Simulation summary

* OH-terminated α-cristobalite SiO2(101) with 4.9 single Si-OH groups per nm², band of the O-H stretch of hydrogen-bonded OH bonded to Si (the lower in wavenumber of 2 such; one mode per cell) at the reacting site after the step O-H* + SiMe2(NMe2)2 → O-SiMe(NMe2)2* + CH4, cell covering 1.6 square nanometres: r2SCAN+rVV10 (remark: the product may have lower forms) d_avg of the bonds involved in the stretching mode 1.019 Å, longitudinal Cartesian force constant between the bonded atoms 26.3 eV/Å², H···N hydrogen-bond length 1.65 Å
* otherwise H-passivated Si(001)-(2×1) surface, band of the Si-Cl stretch of Cl bonded to Si (mixed with the motion of the slab's own bonds; one mode per cell) at the reacting site before the step Cl* + H* → HCl(g) (with one atom from each of two neighbouring top atoms that aren't dimerised (SiH-Cl and SiH-H); each site atom also has an outer H), cell covering 2.4 square nanometres: r2SCAN+rVV10 d_avg of the bonds involved in the stretching mode 2.072 Å, longitudinal Cartesian force constant between the bonded atoms 13.7 eV/Å²